{"compound": "CaIr₃Si₂", "space_group": "Imma, #74", "method": "DFT (r2SCAN)", "ΔEf [eV per atom]": -0.88}
{"compound": "CaAc2PtO6", "space_group": "P21/c", "method": "DFT (r2SCAN)", "EFG tensor eigenvalue Vzz for Ca [×10²¹ V/m²]": 0.30, "quadrupole asymmetry parameter for calcium": 0.87, "Ca quadrupolar coupling magnitude [MHz]": 0.293, "highest NQR transition frequency for Ca [MHz]": 0.058, "EFG tensor eigenvalue Vzz for Ac [×10²¹ V/m²]": -24.3, "quadrupole asymmetry parameter for actinium": 0.26}